First-principles data

At the ensemble Monte Carlo (on r2SCAN's valleys corrected by HSE06) level, InAl2P3 [Cc] shows an electron drift velocity at 100 kV/cm and 600 K of 0.78 10⁷ cm/s.